Simulation summary

tantalum palladium silicide (TaPdSi) (space group Pnma) by PBEsol => θ_D^el 374.3 K
Sn2CSi5 (space group Cmm2) by PBEsol => θ_D^el 401.7 K
LiSrP (space group R-3m) by PBEsol => θ_D^el 272.4 K
NbWB2 (space group Pmc21) by PBEsol => θ_D^el 617.8 K
magnesium gallium tin nitride (MgGa2SnN4) (space group I-42m) by PBEsol => θ_D^el 532.5 K
lithium titanium tin oxide (Li4TiSnO6) (space group C2/m) by SevenNet-0 (machine-learned potential) => θ_D^el 484.9 K
zirconium tantalum oxide (ZrTa3O6) (space group R-3) by PBEsol => θ_D^el 376.6 K
ordered MgSn0.5Si0.5O3 (space group R3) by rigid-ion Morse (force field) => θ_D^el 608.1 K
cesium cadmium phosphide (CsCdP) (space group P63/mmc) by GAM => θ_D^el 193.3 K
aluminium niobate (space group I-4m2) by PBEsol => θ_D^el 573.2 K
ordered Hg0.5Zn0.5Se (space group Pna21) by Stillinger-Weber (force field) => θ_D^el 205.2 K
ordered ZnSe0.2Te0.8 (space group I-4) by PBEsol => θ_D^el 232.8 K
ruthenium oxide (Ru2O5) (space group C2/m) by PBEsol => θ_D^el 452.4 K
ordered AlAs0.4Sb0.6 (space group Imm2) by PET-OMat-S (machine-learned potential) => θ_D^el 312.3 K
MgSnCl6 (space group R-3) by HSE06 => θ_D^el 279.8 K
Zr4PtZn (space group Cmmm) by PBEsol => θ_D^el 266.4 K